DFT-r2SCAN predicts that Sc5CS5 (space group C2/m, No. 12) has a R(450 nm) of 26 %, a R(550 nm) of 29 %, a R(633 nm) of 27 % and a R(650 nm) of 26 %.
DFT-r2SCAN predicts that SrCu2Zn3 intermetallic (space group Cmcm, No. 63) has a R(450 nm) of 53 %, a R(550 nm) of 68 %, a R(633 nm) of 74 % and a R(650 nm) of 75 %.
DFT-r2SCAN predicts that iron monoboride (space group Cmcm, No. 63) has a R(450 nm) of 46 %, a R(550 nm) of 46 %, a R(633 nm) of 50 % and a R(650 nm) of 51 %.
DFT-r2SCAN predicts that SrPdZn2Al intermetallic (space group Imm2, No. 44) has a R(450 nm) of 69 %, a R(550 nm) of 78 %, a R(633 nm) of 78 % and a R(650 nm) of 78 %.